{"formula": "the reaction CH3C(C)O* → CH3CO* + C* on Co(0001)", "xc": "r²SCAN+rVV10//rev-vdW-DF2", "remark": "not checked against measurements", "energy of reaction with all species adsorbed separately [eV]": 0.58}
{"formula": "a-SiO2 (4.1 OH/nm²)", "case": "reaction O-[C5H15N2Si]* + Hf(NMe2)4 → O-Hf(NMe2)3* + [C5H15N2Si]NMe2 (Hf(NMe2)4 = tetrakis(dimethylamido)hafnium) at a full inhibitor layer of tris(dimethylamino)(methyl)silane (bound by SiMe(NMe2)3 + H* → SiC5H15N2* + C2H7N; 1.4 per nm²), 1.45 nm² supercell", "xc": "r²SCAN+rVV10", "remark": "not checked against measurements; one patch of a glass that a learned potential made; the slab has a lower form", "adsorbed-product state energy with respect to the isolated reactants [eV]": -0.36}